Computed values

crystal & functional & binding energy [eV] & memory window [V] & log₁₀(retention time/s) & base-10 logarithm of the erase time t$_{erase}$ in s \\
\hline
three-coordinate oxygen vacancy neighboring aluminum in a 5 nm HfO$_2$ film with a 3 nm SiO$_2$ underlayer & VASP (PBEsol, Makov-Payne) & 1.27 & 3.92 & 3.10 & -3.83 \\